Calculated properties

r²SCAN+U predicts that Sr6AlMo3O14 (C2) has an E_form of -2.85 eV atom⁻¹.

r²SCAN+rVV10 gives the silver palladium bromide Ag2PdBr8 (#12) an E_form of -0.23 eV atom⁻¹.